Calculated properties

crystal & symmetry & case & theory & remark & result \\
\hline
D019 PuGa3 & - & - & DFT (LDA) & not the ground state & average DOS within approximately ±0.4 eV of the Fermi level 1.823 states/eV per atom; DOS spin polarization near E_F 75.86 %; maximum atom-resolved spin moment 4.777 μB \\
intermetallic Ba2Bi & I4/mmm, tetragonal & Pb incorporated on the Bi sublattice (Pb_{Bi}), 1 in 10 & rev-vdW-DF2 & doubtful: it includes the strain energy of another functional's geometry & substitutional energy 0.92 eV \\
ordered Hf0.5Zr0.25Ti0.25Se2 & - & Cl incorporated on the Se sublattice (Cl_{Se}) (site 2 of 4) in a sheet, 1 in 16 & DFT (LDA) & doubtful: it includes the strain energy of another functional's geometry & substitutional energy -1.14 eV \\
tantalum selenide TaSe4 & P4/mcc, tetragonal & (110) surface, 12.5 Å film & hybrid DFT (HSE06) & - & average DOS within approximately ±0.2 eV of the Fermi level 0.170 states/eV per atom \\